| Crystal | System | Method | Remark | Isotropic hyperfine coupling constant a_iso for ¹¹⁵In [MHz] | Axial hyperfine parameter b for indium-115 (with A∥ = a + 2b) [MHz] |
|---|---|---|---|---|---|
| cubic indium oxide | interstitial F (F_i), charge 0, spin 1/2, about C1 symmetry, nucleus: In with 5 O at 2.11 to 2.21 Å and 1 F at 2.12 Å, 3.16 Å from the atom with the most spin | r2SCAN on HSE06 geometries | the isotropic part lacks core polarization | -10.1 | -0.31 |